First-principles data

Si2O3Cl2 in R-3 by r²SCAN+SOC → valence-band spin splitting 0.00 meV, k-linear spin-splitting coefficient of the valence band 0.00 eV Å, spin splitting of the conduction band 0.00 meV, spin-splitting strength α in the conduction band 0.00 eV Å
ZnScInTe3 in Pnma by r²SCAN+SOC → valence-band spin splitting 0.00 meV, k-linear spin-splitting coefficient of the valence band 0.00 eV Å, spin splitting of the conduction band 0.00 meV, spin-splitting strength α in the conduction band 0.00 eV Å
tetragonal CsRbCaH4 in I4mm, tetragonal by r²SCAN+SOC → valence-band spin splitting 28 meV, k-linear spin-splitting coefficient of the valence band 0.12 eV Å, spin splitting of the conduction band 3 meV
monoclinic Rb3Sr2PaS6 in C2/m, monoclinic by r²SCAN+SOC → valence-band spin splitting 0.00 meV, k-linear spin-splitting coefficient of the valence band 0.00 eV Å, spin splitting of the conduction band 0.00 meV, spin-splitting strength α in the conduction band 0.00 eV Å
trigonal GaGeAsS in P3m1, trigonal by r²SCAN+SOC → valence-band spin splitting 31 meV, spin splitting of the conduction band 0.00 meV, spin-splitting strength α in the conduction band 0.14 eV Å
monoclinic MgTi2O2(PO4)2 in P21/c, monoclinic by r²SCAN+SOC → valence-band spin splitting 0.00 meV, k-linear spin-splitting coefficient of the valence band 0.00 eV Å, spin splitting of the conduction band 0.00 meV, spin-splitting strength α in the conduction band 0.00 eV Å
orthorhombic Ca5AsN5 in Pbcm, orthorhombic by r²SCAN+SOC → valence-band spin splitting 0.00 meV, k-linear spin-splitting coefficient of the valence band 0.00 eV Å, spin splitting of the conduction band 0.00 meV, spin-splitting strength α in the conduction band 0.00 eV Å
triclinic C16H18ClN3O2 in P-1, triclinic by r²SCAN+SOC → valence-band spin splitting 0.00 meV, k-linear spin-splitting coefficient of the valence band 0.00 eV Å, spin splitting of the conduction band 0.00 meV, spin-splitting strength α in the conduction band 0.00 eV Å